rhombohedral TiCoSi4 [R-3m], Al at the Si position (6-fold site), substituted fraction x = 1/16 by HSE06 => density of states within about 0.4 eV of the Fermi level 0.264 states/eV per atom
rhombohedral MgScAu4Al2 [R-3m], neutral Au antisite on the Sc site, supercell size: 32 atoms by HSE06 => density of states within about 0.4 eV of the Fermi level 0.268 states/eV per atom
triclinic Zr2Pd3Te10 [P-1], neutral Zr vacancy, supercell size: 30 atoms by r2SCAN+rVV10 => density of states within about 0.4 eV of the Fermi level 0.445 states/eV per atom
monoclinic Ge6Si5C3 [Cm], neutral Ge vacancy (site 6 of 6), supercell size: 28 atoms by LDA => density of states within about 0.4 eV of the Fermi level 0.113 states/eV per atom
tetragonal PtCu6Zn [P4/mmm] by vdW-DF-C09 => density of states within about 0.4 eV of the Fermi level 0.286 states/eV per atom
tetragonal CoPtNi2 [P4/mmm], neutral Ni vacancy, supercell size: 32 atoms by r2SCAN+rVV10 => density of states within about 0.4 eV of the Fermi level 0.895 states/eV per atom, spin polarisation near the Fermi level -70.42 %, net spin moment of the cell 32.2 μB, largest spin moment on one atom 2.215 μB
Sn6GeSi3 [P1] by PBEsol => density of states within about 0.4 eV of the Fermi level 0.164 states/eV per atom
L12 Au3Cu by AM05 => density of states within about 0.4 eV of the Fermi level 0.294 states/eV per atom